Relaxed structures from a DFT study of Ni on Si's site at the Si core of the Frank partial of vacancy type in SiC (P63mc)

They can include metastable forms and reference structures, such as a clean host or a free molecule. Learned potentials proposed many of the starting structures, and made any amorphous part.

The defect in the dipole's cell (C360NiSi359), relaxed in r2SCAN:
720
Lattice="15.9459 -19.0004 0.0069 16.0182 19.0004 0.1043 0 0 12.3107" pbc="T T T"
Si 21.266 -10.882 0.045
C 21.251 -8.994 0.054
Si 19.47 -8.436 0.05
Si 24.795 -8.03 0.066
C 19.473 -6.551 0.074
C 14.19 -6.49 0.051
Si 15.975 -5.931 0.069
Si 21.226 -5.869 0.078
C 16.021 -4.061 0.106
C 21.236 -4.01 0.099
C 10.705 -3.708 0.068
Si 17.783 -3.441 0.112
Si 12.544 -3.336 0.105
Si 22.968 -3.314 0.071
C 8.991 2.868 0.12
Si 21.257 3.97 0.146
C 10.69 5.61 0.117
Si 7.121 5.75 0.067
C 21.281 5.835 0.107
C 16.011 5.932 0.124
Si 12.458 6.382 0.12
Si 17.772 6.57 0.115
C 7.129 7.659 0.065
C 12.467 8.262 0.097
C 17.768 8.463 0.091
Si 10.659 8.692 0.088
Si 15.991 9.082 0.091
C 10.66 10.577 0.068
C 17.859 -1.568 0.151
C 12.687 -1.51 0.188
Si 10.977 -0.868 0.236
Si 16.123 -0.936 0.162
Si 21.33 -0.929 0.168
C 16.122 0.93 0.195
Si 19.531 1.544 0.219
Si 14.387 1.552 0.209
C 14.294 3.413 0.164
C 19.495 3.415 0.156
Si 10.735 3.751 0.155
Si 16.033 4.058 0.154
C 11.042 0.92 0.295
C 21.26 0.9 0.292
Si 9.222 1.027 0.399
Si 6.358 0.231 1.223
C 4.497 -0.357 1.344
C 25.456 0.462 1.321
C 7.996 -3.318 1.407
C 2.629 -2.901 1.443
Si 4.458 -2.306 1.417
Si 0.802 0.327 1.423
C 16.795 -16.749 1.468
C 18.624 -14.198 1.52
C 13.249 -14.025 1.5
Si 15.043 -13.48 1.513
Si 20.411 -13.516 1.548
C 15.047 -11.565 1.543
C 9.731 -11.107 1.518
Si 13.287 -10.824 1.536
C 7.944 -8.392 1.501
Si 11.511 -8.15 1.539
C 6.163 -5.677 1.476
Si 7.968 -5.226 1.462
C 30.912 -0.299 1.536
Si 27.288 0.553 1.464
C 6.353 2.287 1.48
Si 2.673 2.88 1.468
C 20.404 -11.586 1.575
Si 18.609 -10.996 1.562
C 18.595 -9.098 1.582
C 13.264 -8.932 1.555
C 23.924 -8.741 1.602
Si 16.826 -8.458 1.578
Si 22.118 -8.301 1.597
C 16.836 -6.57 1.605
C 22.116 -6.43 1.613
C 11.515 -6.267 1.557
Si 18.6 -5.941 1.616
Si 13.334 -5.833 1.592
Si 23.863 -5.694 1.603
C 18.63 -4.07 1.645
C 13.391 -3.984 1.639
C 23.836 -3.861 1.602
Si 20.378 -3.416 1.647
Si 9.814 -3.011 1.61
C 29.11 -2.919 1.565
Si 25.412 -2.835 1.58
Ni 24.135 -0.855 1.599
C 27.416 2.544 1.564
Si 29.22 3.045 1.575
Si 8.04 3.311 1.633
Si 23.887 3.776 1.575
C 8.032 5.223 1.619
C 23.937 5.627 1.59
Si 25.757 5.993 1.6
Si 9.779 6.103 1.647
Si 20.419 6.498 1.642
C 9.798 7.989 1.629
Si 7.982 8.38 1.606
C 15.121 8.428 1.634
C 20.419 8.383 1.621
Si 23.995 8.716 1.608
Si 13.327 8.951 1.631
Si 18.656 9.075 1.625
C 13.315 10.854 1.608
C 18.641 10.974 1.606
Si 11.506 11.318 1.602
Si 22.202 11.412 1.601
Si 16.858 11.635 1.603
C 11.488 13.243 1.59
C 16.841 13.558 1.582
Si 13.216 14.105 1.58
Si 18.639 14.174 1.575
Si 14.977 16.762 1.553
Si 15.174 -3.419 1.651
C 15.269 -1.554 1.699
C 20.457 -1.556 1.691
Si 13.544 -0.914 1.725
Si 18.71 -0.943 1.697
Si 16.956 1.562 1.733
C 11.68 3.325 1.706
C 22.108 3.323 1.686
C 16.897 3.439 1.696
Si 13.41 3.994 1.697
Si 18.644 4.051 1.69
C 13.372 5.846 1.663
C 18.643 5.928 1.657
Si 15.126 6.541 1.658
C 9.947 -1.178 1.804
C 13.566 0.928 1.758
C 18.693 0.923 1.752
Si 11.827 1.509 1.809
Si 22.171 1.465 1.847
C 8.763 -0.067 2.048
C 7.282 -0.559 2.612
Si 24.596 1.201 2.82
Si 7.179 -2.511 2.9
Si 3.572 0.307 2.917
C 14.062 -16.684 3.006
Si 15.888 -16.093 3.014
C 15.923 -14.168 3.047
Si 12.387 -13.3 3.043
Si 8.845 -7.853 3.04
C 8.829 -5.953 3.019
Si 5.312 -4.949 3.007
C 5.345 -3.004 2.967
C 1.727 -0.323 2.953
C 28.107 -0.252 3.042
C 3.593 2.239 2.999
Si 5.409 2.91 3.027
Si 17.72 -13.554 3.063
C 17.72 -11.636 3.094
C 12.384 -11.387 3.07
Si 15.945 -10.968 3.088
Si 21.266 -10.883 3.122
Si 10.637 -10.574 3.06
C 15.934 -9.074 3.11
C 21.251 -8.994 3.13
C 10.598 -8.682 3.071
Si 14.176 -8.367 3.102
Si 19.469 -8.437 3.128
Si 24.796 -8.031 3.14
C 14.19 -6.49 3.129
C 24.793 -6.158 3.137
Si 15.975 -5.932 3.148
Si 10.657 -5.573 3.095
Si 26.496 -5.226 3.118
C 10.705 -3.708 3.146
Si 22.959 -3.322 3.139
C 26.448 -3.249 3.097
Si 28.159 -2.3 3.092
C 23.069 -1.48 3.127
Si 29.988 0.365 3.076
C 24.706 3.047 3.081
Si 26.564 3.313 3.105
C 5.388 4.874 3.08
C 26.603 5.236 3.136
Si 7.121 5.75 3.144
Si 23.079 6.316 3.137
C 7.129 7.658 3.143
C 23.079 8.193 3.145
C 10.66 10.576 3.141
C 21.304 10.842 3.143
C 15.972 10.986 3.146
Si 14.173 11.563 3.142
Si 19.538 11.584 3.141
C 14.145 13.504 3.121
C 19.528 13.505 3.119
Si 15.929 14.192 3.117
C 15.905 16.121 3.095
Si 17.731 16.753 3.083
C 19.471 -6.553 3.151
Si 21.223 -5.873 3.155
C 16.02 -4.062 3.185
C 21.23 -4.017 3.176
Si 17.782 -3.441 3.191
Si 12.544 -3.336 3.183
C 17.857 -1.568 3.233
Si 16.122 -0.936 3.241
Si 21.323 -0.933 3.239
C 8.991 2.868 3.198
C 14.294 3.413 3.241
C 19.498 3.415 3.232
Si 10.735 3.75 3.232
Si 21.259 3.969 3.22
Si 16.033 4.058 3.231
C 10.69 5.61 3.194
C 21.282 5.835 3.18
C 16.011 5.933 3.201
Si 12.458 6.382 3.197
Si 17.772 6.57 3.192
C 12.467 8.262 3.174
C 17.768 8.463 3.168
Si 10.659 8.691 3.164
Si 21.323 8.949 3.155
Si 15.991 9.082 3.168
C 12.687 -1.511 3.266
Si 10.977 -0.868 3.314
C 16.122 0.93 3.272
Si 19.549 1.546 3.296
Si 14.387 1.552 3.287
C 11.042 0.92 3.373
C 21.295 0.903 3.372
Si 9.222 1.027 3.477
Si 6.358 0.231 4.301
C 4.496 -0.357 4.422
C 25.291 0.438 4.443
C 16.793 -16.751 4.547
Si 7.968 -5.226 4.54
C 7.996 -3.319 4.484
C 2.629 -2.902 4.52
Si 4.458 -2.306 4.494
Si 0.8 0.326 4.503
Si 2.672 2.879 4.547
C 18.624 -14.199 4.598
C 13.239 -14.038 4.577
Si 15.037 -13.487 4.59
Si 20.411 -13.516 4.626
C 15.043 -11.57 4.62
C 9.731 -11.106 4.595
Si 18.609 -10.996 4.641
Si 13.286 -10.824 4.614
C 13.264 -8.932 4.633
C 7.944 -8.392 4.578
Si 11.511 -8.15 4.616
C 11.515 -6.267 4.634
C 6.163 -5.677 4.553
C 29.104 -2.922 4.637
Si 24.209 -1.105 4.594
C 30.909 -0.302 4.617
Si 27.213 0.527 4.559
C 6.353 2.287 4.557
C 27.377 2.516 4.64
Si 14.973 16.76 4.629
C 20.404 -11.587 4.652
C 18.596 -9.098 4.661
C 23.924 -8.741 4.678
Si 16.827 -8.458 4.656
Si 22.115 -8.306 4.675
C 16.837 -6.57 4.683
C 22.111 -6.44 4.69
Si 18.602 -5.94 4.693
Si 13.334 -5.833 4.67
Si 23.858 -5.711 4.681
C 18.633 -4.068 4.724
C 13.391 -3.984 4.717
C 23.834 -3.896 4.676
Si 15.174 -3.419 4.73
Si 20.381 -3.411 4.723
Si 9.814 -3.011 4.688
Si 25.477 -2.962 4.672
Si 29.199 3.026 4.652
Si 8.04 3.311 4.71
Si 23.885 3.776 4.651
C 8.032 5.223 4.696
C 23.939 5.627 4.661
C 13.372 5.846 4.741
C 18.644 5.928 4.734
Si 25.758 5.994 4.678
Si 9.779 6.103 4.725
Si 15.126 6.541 4.736
Si 20.42 6.498 4.718
C 9.799 7.989 4.706
Si 7.983 8.379 4.684
C 15.121 8.429 4.712
C 20.42 8.383 4.697
Si 23.995 8.717 4.685
Si 13.327 8.951 4.709
Si 18.657 9.074 4.702
C 13.313 10.855 4.684
C 18.641 10.974 4.683
Si 11.504 11.319 4.673
Si 22.201 11.411 4.679
Si 16.858 11.635 4.681
C 11.482 13.248 4.652
C 16.84 13.557 4.659
Si 13.213 14.103 4.654
Si 18.638 14.173 4.653
C 15.269 -1.554 4.779
C 20.46 -1.551 4.775
Si 13.544 -0.914 4.803
Si 18.712 -0.941 4.777
C 13.566 0.928 4.835
C 18.699 0.925 4.825
Si 16.96 1.562 4.808
C 11.68 3.325 4.784
C 22.099 3.343 4.767
C 16.898 3.439 4.773
Si 13.411 3.994 4.775
Si 18.645 4.051 4.767
C 9.947 -1.178 4.882
Si 11.827 1.509 4.886
Si 22.178 1.498 4.958
C 8.763 -0.067 5.126
C 7.282 -0.559 5.69
Si 24.489 1.262 5.913
C 5.345 -3.005 6.044
Si 7.179 -2.511 5.978
C 1.726 -0.324 6.031
Si 3.572 0.306 5.994
C 14.05 -16.691 6.082
Si 15.881 -16.097 6.091
C 15.918 -14.172 6.124
Si 17.717 -13.555 6.14
Si 12.386 -13.3 6.121
C 12.385 -11.386 6.148
Si 10.638 -10.573 6.137
C 10.598 -8.681 6.148
Si 8.845 -7.853 6.117
C 8.829 -5.953 6.096
Si 5.311 -4.95 6.084
C 28.073 -0.269 6.121
C 3.593 2.238 6.077
Si 5.409 2.909 6.105
C 17.719 -11.637 6.172
Si 15.943 -10.97 6.165
Si 21.265 -10.884 6.2
C 15.933 -9.075 6.187
C 21.251 -8.996 6.209
Si 14.176 -8.368 6.179
Si 19.471 -8.435 6.205
Si 24.797 -8.034 6.22
C 14.19 -6.49 6.206
C 19.475 -6.548 6.229
C 24.796 -6.164 6.218
Si 15.976 -5.931 6.225
Si 21.23 -5.867 6.232
Si 10.657 -5.573 6.173
Si 26.514 -5.252 6.211
C 10.705 -3.708 6.223
Si 22.981 -3.318 6.213
C 26.485 -3.323 6.203
Si 28.157 -2.325 6.176
C 23.141 -1.421 6.188
Si 29.972 0.357 6.152
C 24.708 3.082 6.171
Si 26.552 3.32 6.188
C 5.388 4.873 6.158
C 26.607 5.242 6.213
Si 7.121 5.75 6.222
Si 23.079 6.317 6.214
C 7.129 7.658 6.221
C 23.079 8.194 6.222
C 17.769 8.463 6.245
Si 10.661 8.691 6.241
Si 21.323 8.949 6.232
Si 15.992 9.081 6.246
C 10.663 10.576 6.218
C 21.303 10.841 6.22
C 15.972 10.985 6.224
Si 14.172 11.56 6.219
Si 19.538 11.584 6.218
C 14.142 13.502 6.197
C 19.527 13.505 6.196
Si 15.927 14.191 6.194
C 15.902 16.119 6.172
Si 17.729 16.751 6.16
C 16.022 -4.061 6.263
C 21.244 -4.002 6.252
Si 17.784 -3.44 6.269
Si 12.543 -3.336 6.26
C 17.859 -1.567 6.312
C 12.686 -1.511 6.344
Si 16.123 -0.935 6.32
Si 21.344 -0.92 6.308
C 16.124 0.931 6.348
C 8.991 2.868 6.275
C 14.295 3.413 6.318
C 19.496 3.417 6.311
Si 10.735 3.751 6.31
Si 21.254 3.979 6.301
Si 16.034 4.058 6.308
C 10.691 5.61 6.272
C 21.28 5.841 6.26
C 16.012 5.932 6.278
Si 12.459 6.381 6.275
Si 17.773 6.57 6.27
C 12.468 8.261 6.252
Si 10.977 -0.868 6.392
Si 19.54 1.547 6.376
Si 14.388 1.552 6.363
C 11.042 0.92 6.451
C 21.276 0.91 6.456
Si 9.222 1.027 6.554
Si 6.358 0.231 7.378
C 4.497 -0.357 7.499
C 25.262 0.455 7.512
C 16.79 -16.752 7.624
C 6.163 -5.677 7.631
Si 7.968 -5.226 7.617
C 7.996 -3.319 7.562
C 2.628 -2.902 7.598
Si 4.457 -2.306 7.572
Si 0.797 0.325 7.579
Si 27.192 0.53 7.637
C 6.353 2.287 7.635
Si 2.671 2.879 7.624
C 18.622 -14.2 7.675
C 13.238 -14.039 7.655
Si 15.036 -13.489 7.668
Si 20.41 -13.517 7.703
C 15.043 -11.571 7.698
C 20.403 -11.587 7.73
C 9.732 -11.104 7.673
Si 18.609 -10.996 7.718
Si 13.287 -10.824 7.691
C 18.596 -9.097 7.737
C 13.264 -8.932 7.71
Si 16.827 -8.458 7.733
C 7.943 -8.392 7.656
Si 11.511 -8.15 7.694
C 11.515 -6.267 7.712
Si 13.334 -5.833 7.748
Si 25.488 -2.968 7.747
C 29.108 -2.928 7.721
Si 24.221 -1.1 7.699
C 30.902 -0.305 7.692
C 27.373 2.517 7.718
Si 29.194 3.025 7.73
Si 23.885 3.789 7.733
C 23.938 5.637 7.743
C 11.491 13.226 7.744
C 16.839 13.557 7.737
Si 13.215 14.096 7.736
Si 18.637 14.173 7.73
Si 14.973 16.757 7.708
C 23.924 -8.742 7.757
Si 22.116 -8.304 7.753
C 16.839 -6.569 7.76
C 22.113 -6.437 7.768
Si 18.604 -5.938 7.771
Si 23.859 -5.707 7.758
C 18.638 -4.066 7.8
C 13.391 -3.984 7.795
C 23.835 -3.886 7.756
Si 15.175 -3.418 7.807
Si 20.388 -3.408 7.8
Si 9.814 -3.011 7.766
C 20.481 -1.548 7.843
Si 8.041 3.311 7.788
C 22.098 3.349 7.845
Si 18.644 4.053 7.846
C 8.033 5.223 7.774
C 13.373 5.846 7.819
C 18.644 5.929 7.813
Si 25.758 5.997 7.756
Si 9.779 6.104 7.802
Si 15.127 6.54 7.813
Si 20.419 6.501 7.798
C 9.799 7.99 7.784
Si 7.983 8.379 7.762
C 15.123 8.427 7.789
C 20.42 8.385 7.776
Si 23.995 8.716 7.763
Si 13.329 8.949 7.786
Si 18.657 9.075 7.78
C 13.317 10.85 7.763
C 18.641 10.974 7.761
Si 11.508 11.31 7.757
Si 22.201 11.411 7.757
Si 16.857 11.635 7.758
C 15.269 -1.554 7.856
Si 13.544 -0.914 7.881
Si 18.723 -0.94 7.851
C 13.566 0.928 7.912
C 18.692 0.925 7.904
Si 16.956 1.562 7.886
C 11.68 3.325 7.861
C 16.897 3.439 7.851
Si 13.411 3.994 7.852
C 9.947 -1.178 7.96
Si 11.827 1.51 7.964
Si 22.166 1.503 8.038
C 8.763 -0.067 8.203
C 7.282 -0.559 8.768
Si 24.482 1.266 9.003
C 5.345 -3.005 9.122
Si 7.179 -2.511 9.055
C 1.728 -0.324 9.106
Si 3.572 0.306 9.07
C 14.049 -16.691 9.159
Si 15.882 -16.097 9.168
C 15.919 -14.172 9.202
Si 17.717 -13.555 9.217
Si 12.386 -13.3 9.199
C 17.719 -11.637 9.249
C 12.385 -11.386 9.226
Si 15.943 -10.97 9.242
Si 10.638 -10.573 9.215
C 10.598 -8.681 9.226
Si 8.845 -7.853 9.195
C 8.829 -5.953 9.174
Si 5.311 -4.949 9.162
C 28.069 -0.268 9.195
Si 29.971 0.358 9.227
C 3.593 2.238 9.154
Si 5.409 2.91 9.182
C 5.388 4.874 9.235
C 15.904 16.119 9.25
Si 17.73 16.751 9.238
Si 21.266 -10.883 9.278
C 15.934 -9.075 9.264
C 21.251 -8.995 9.286
Si 14.176 -8.367 9.256
Si 19.471 -8.435 9.283
Si 24.796 -8.033 9.298
C 14.191 -6.489 9.284
C 19.476 -6.548 9.306
C 24.795 -6.161 9.297
Si 15.976 -5.931 9.302
Si 21.23 -5.867 9.31
Si 10.657 -5.573 9.251
Si 26.514 -5.252 9.292
C 16.023 -4.06 9.339
C 21.245 -4.002 9.331
C 10.705 -3.708 9.301
Si 17.786 -3.44 9.345
Si 12.543 -3.336 9.338
Si 22.982 -3.316 9.298
C 26.485 -3.323 9.285
Si 28.158 -2.325 9.255
C 23.144 -1.419 9.279
C 24.706 3.084 9.252
Si 26.551 3.319 9.268
C 26.606 5.242 9.291
C 10.691 5.611 9.35
Si 7.121 5.75 9.3
C 21.28 5.841 9.34
Si 23.079 6.318 9.296
Si 17.773 6.57 9.348
C 7.129 7.659 9.298
C 23.079 8.195 9.301
C 12.468 8.261 9.33
C 17.769 8.463 9.324
Si 10.661 8.692 9.321
Si 21.323 8.95 9.311
Si 15.992 9.081 9.324
C 10.662 10.576 9.301
C 21.303 10.842 9.298
C 15.972 10.985 9.302
Si 14.172 11.56 9.298
Si 19.538 11.584 9.296
C 14.143 13.501 9.279
C 19.527 13.505 9.274
Si 15.927 14.191 9.273
C 17.864 -1.567 9.385
C 12.686 -1.51 9.421
Si 16.125 -0.935 9.395
Si 21.347 -0.919 9.39
C 16.121 0.93 9.426
Si 14.387 1.552 9.441
C 8.991 2.868 9.353
C 14.294 3.413 9.396
C 19.495 3.417 9.39
Si 10.735 3.751 9.388
Si 21.255 3.978 9.38
Si 16.033 4.058 9.387
C 16.011 5.932 9.357
Si 12.459 6.381 9.353
Si 10.977 -0.868 9.47
C 11.042 0.92 9.528
C 21.267 0.909 9.533
Si 19.534 1.547 9.454
Si 9.222 1.027 9.632
Si 6.358 0.231 10.456
C 7.996 -3.318 10.639
Si 4.458 -2.306 10.649
C 4.497 -0.357 10.576
C 25.272 0.449 10.59
C 16.794 -16.751 10.7
C 13.239 -14.038 10.733
Si 15.037 -13.487 10.746
C 7.944 -8.392 10.734
C 6.163 -5.677 10.709
Si 7.968 -5.226 10.695
C 2.629 -2.902 10.675
Si 0.802 0.326 10.653
Si 27.205 0.531 10.718
C 6.353 2.287 10.712
Si 2.673 2.88 10.701
C 18.624 -14.199 10.752
Si 20.411 -13.516 10.781
C 15.044 -11.569 10.776
C 20.404 -11.586 10.808
C 9.732 -11.105 10.751
Si 18.609 -10.996 10.795
Si 13.287 -10.823 10.769
C 18.596 -9.097 10.814
C 13.264 -8.932 10.788
C 23.924 -8.74 10.836
Si 16.827 -8.457 10.81
Si 22.116 -8.304 10.83
Si 11.511 -8.149 10.772
C 16.838 -6.569 10.838
C 22.112 -6.437 10.846
C 11.515 -6.267 10.79
Si 18.603 -5.94 10.849
Si 13.334 -5.833 10.825
Si 23.857 -5.705 10.837
C 23.835 -3.887 10.837
Si 9.814 -3.011 10.843
Si 25.48 -2.96 10.822
C 29.107 -2.924 10.801
Si 24.216 -1.095 10.81
C 30.914 -0.302 10.763
C 27.377 2.517 10.796
Si 29.199 3.027 10.808
Si 23.887 3.781 10.815
C 23.938 5.631 10.824
Si 25.758 5.996 10.834
Si 7.983 8.38 10.84
Si 23.995 8.717 10.842
C 13.314 10.854 10.842
C 18.641 10.974 10.839
Si 11.505 11.318 10.841
Si 22.201 11.412 10.835
Si 16.858 11.635 10.836
C 11.484 13.246 10.835
C 16.84 13.557 10.815
Si 13.215 14.102 10.816
Si 18.638 14.173 10.808
Si 14.975 16.76 10.786
C 18.636 -4.068 10.877
C 13.391 -3.983 10.872
Si 15.175 -3.418 10.884
Si 20.385 -3.411 10.878
C 15.27 -1.554 10.931
C 20.475 -1.553 10.918
Si 18.719 -0.941 10.929
Si 8.041 3.311 10.866
C 11.68 3.325 10.939
C 22.101 3.339 10.923
C 16.896 3.439 10.929
Si 13.41 3.994 10.93
Si 18.644 4.052 10.924
C 8.032 5.223 10.852
C 13.372 5.846 10.896
C 18.643 5.928 10.891
Si 9.779 6.104 10.88
Si 15.126 6.541 10.891
Si 20.419 6.499 10.877
C 9.798 7.989 10.862
C 15.121 8.428 10.867
C 20.419 8.384 10.855
Si 13.327 8.951 10.864
Si 18.657 9.075 10.858
C 9.947 -1.178 11.037
Si 13.544 -0.914 10.958
C 13.566 0.928 10.99
C 18.687 0.924 10.982
Si 11.827 1.509 11.042
Si 16.953 1.561 10.964
Si 22.17 1.489 11.109
C 8.763 -0.067 11.281
C 7.282 -0.559 11.845
Si 7.179 -2.511 12.133
Si 3.572 0.307 12.149
Si 24.523 1.239 12.101
C 14.062 -16.684 12.235
Si 15.888 -16.093 12.244
Si 5.312 -4.949 12.24
C 5.345 -3.004 12.2
C 1.727 -0.323 12.185
C 3.594 2.239 12.231
C 15.923 -14.168 12.279
Si 17.72 -13.553 12.295
Si 12.388 -13.298 12.277
C 17.72 -11.636 12.326
C 12.385 -11.385 12.303
Si 15.945 -10.968 12.32
Si 10.637 -10.574 12.293
C 15.934 -9.074 12.341
C 10.598 -8.682 12.304
Si 14.176 -8.367 12.334
Si 8.845 -7.853 12.273
C 8.83 -5.952 12.252
Si 10.657 -5.573 12.328
Si 28.164 -2.303 12.336
C 28.122 -0.259 12.26
Si 29.994 0.363 12.297
Si 5.41 2.91 12.26
C 24.712 3.071 12.336
C 5.388 4.874 12.313
C 15.906 16.121 12.328
Si 17.731 16.753 12.316
C 24.793 -6.156 12.376
Si 26.5 -5.228 12.382
C 26.456 -3.257 12.383
C 23.106 -1.455 12.354
Si 26.562 3.318 12.35
C 26.607 5.241 12.368
Si 23.079 6.316 12.373
C 23.079 8.193 12.379
Si 21.323 8.95 12.389
C 21.304 10.842 12.376
C 15.973 10.985 12.38
Si 14.173 11.562 12.376
Si 19.538 11.584 12.374
C 14.145 13.504 12.356
C 19.528 13.505 12.352
Si 15.929 14.192 12.35
